| formula | space group | functional | remark | average atomic diffusion coefficient in the melt at the calculated melting point (AIMD) [10⁻⁵ cm²/s] |
|---|---|---|---|---|
| CsCl-type CaTl | Pm-3m | ab initio molecular dynamics (r2SCAN, at a learned potential's melting point) | with its light atoms made heavier | 2.6 |
| half-Heusler BiAuCa | - | ab initio molecular dynamics (r2SCAN, at a learned potential's melting point) | with its light atoms made heavier | 1.4 |